First-principles data

Compound, Symmetry, Case, Method, Remark, Calculated band gap [eV]
P2O3, No. 160, -, LDA, -, 3.57
Ti3TaIr2, Cmmm, -, r2SCAN, -, 0.00
PbSnMgAs2, No. 8, -, HSE12s, -, 0.00
Cu2GaAlOSe3, P1, -, GW (G0W0 from HSE06), -, 1.33
Ti5Pt3, Cmmm, -, HSE03, -, 0.00
HfZrTiTe6, P3m1, -, HSE12+SOC, -, 0.00
Al3P2As, No. 44, -, r2SCAN+D3(BJ), -, 1.81
BiZn2Sr2SbF2, No. 99, lattice fixed to that of Ba2Zn2BiSbF2, HSE12s, -, 0.30
Hg2CdMgTe4, No. 8, -, LDA, doubtful: the gap is so narrow that the bands may be crossed or inverted, 0.11
In2Al3Sb5, I-4m2, -, revPBE0, -, 1.96
K2CaSn2S4, C2/m, -, HSE06, -, 1.62
ZnCoRuTa, No. 216, -, HISS, doubtful, 0.55